Relaxed structures from a DFT study of the reaction SiH3CH3* → CH3* + SiH3* on Co/Si-terminated CoSi(100) precovered with 3.4 CH2CHCH2 per nm²

They can include metastable forms and reference structures, such as a clean host or a free molecule. Learned potentials proposed many of the starting structures, and made any amorphous part.

A slab (C12Co48H20Si48), relaxed in rev-vdW-DF2 with the first 48 atoms held:
128
Lattice="12.4992 0 0 -3.1248 9.3744 0 0 0 25" pbc="T T F"
Co 0 2.219 6
Co 6.25 2.219 6
Co 3.125 5.344 6
Co 9.374 5.344 6
Co 0 8.469 6
Co 6.25 8.469 6
Si 0.983 0 6.055
Si 7.232 0 6.055
Si 4.107 3.125 6.055
Si 10.357 3.125 6.055
Si 0.983 6.25 6.055
Si 7.232 6.25 6.055
Si 4.687 0.58 6.874
Si 10.937 0.58 6.874
Co 2.468 1.562 6.929
Co 8.718 1.562 6.929
Si 1.562 3.704 6.874
Si 7.812 3.704 6.874
Co -0.657 4.687 6.929
Co 5.593 4.687 6.929
Si -1.562 6.829 6.874
Si 4.687 6.829 6.874
Co 2.468 7.812 6.929
Co 8.718 7.812 6.929
Co 4.687 2.468 8.21
Co 10.937 2.468 8.21
Co 1.562 5.593 8.21
Co 7.812 5.593 8.21
Co -1.562 8.718 8.21
Co 4.687 8.718 8.21
Si 0.58 1.562 8.264
Si 6.829 1.562 8.264
Si 3.704 4.687 8.264
Si 9.954 4.687 8.264
Si 0.58 7.812 8.264
Si 6.829 7.812 8.264
Co 5.344 0 9.139
Co 11.594 0 9.139
Si 3.125 0.983 9.084
Si 9.374 0.983 9.084
Co 2.219 3.125 9.139
Co 8.469 3.125 9.139
Si 0 4.107 9.084
Si 6.25 4.107 9.084
Co -0.906 6.25 9.139
Co 5.344 6.25 9.139
Si 3.125 7.232 9.084
Si 9.374 7.232 9.084
Co 0.007 2.209 10.411
Co 6.268 2.219 10.421
Co 3.141 5.364 10.42
Co 9.395 5.364 10.41
Co 0.028 8.48 10.408
Co 6.266 8.49 10.425
Si 4.109 3.109 10.486
Si 10.348 3.109 10.489
Si 0.988 6.265 10.494
Si 7.236 6.271 10.475
Si -2.144 9.364 10.493
Si 4.108 9.37 10.518
Si 4.705 0.555 11.35
Si 10.951 0.553 11.325
Co 2.475 1.522 11.321
Si 1.563 3.7 11.272
Si 7.839 3.693 11.294
Co -0.642 4.641 11.282
Co 5.591 4.676 11.302
Si -1.542 6.8 11.29
Si 4.703 6.795 11.345
Co 8.711 1.535 11.414
Co 2.47 7.802 11.367
Co 8.73 7.788 11.383
Co 7.864 5.609 12.534
Co 4.7 2.461 12.591
Co 10.944 2.456 12.577
Co 1.627 5.617 12.585
Co 4.72 8.644 12.607
Co -1.512 8.675 12.564
Si 0.591 1.542 12.815
Si 3.736 4.685 12.805
Si 9.974 4.681 12.836
Si 6.847 1.51 12.867
Si 0.615 7.827 12.866
Si 6.848 7.775 12.856
Co 2.196 3.107 13.332
Co -0.833 6.15 13.343
Si 0.097 4.035 13.427
Si 6.345 4.016 13.381
Co 8.453 3.11 13.493
Co 2.267 9.281 13.539
Co 8.532 9.303 13.475
Si 9.489 0.872 13.625
Si 3.132 0.965 13.577
Co 5.431 6.077 13.566
Si 9.543 7.099 13.606
Si 3.192 7.165 13.685
C 12.119 0.466 15.42
C 9.082 3.575 15.424
C 5.641 0.431 15.52
C 3.129 0.54 15.459
C 8.954 1.048 15.478
C 8.314 2.403 15.468
H 10.171 3.519 15.511
C 5.585 5.252 15.499
C 4.887 6.484 15.493
C 3.388 6.587 15.528
C 9.187 7.289 15.504
C 8.41 8.566 15.466
C 1.287 9.145 15.459
H 0.692 0.572 15.558
H 2.911 5.601 15.64
H 8.252 0.25 15.737
H 11.553 1.35 15.707
H 5.622 1.513 15.668
H 5.011 4.341 15.707
H 1.225 8.084 15.709
H 7.351 8.483 15.722
H -0.837 9.273 15.737
H 7.285 2.487 15.822
H 8.646 4.514 15.759
H 5.436 7.381 15.8
H 6.612 5.24 15.876
H 8.608 6.459 15.927
H 3.383 9.288 15.923
H -2.354 7.372 16.042
H 3.156 1.427 16.111
H 9.789 1.007 16.191
H 3.019 7.262 16.313
